DFT results

crystal	space group	case	functional	magnetic moment per atom [μB per atom]
hexagonal Fe7Ni	P-6m2	uniaxial [0001] strain of -3%	DFT-PBEsol	0.14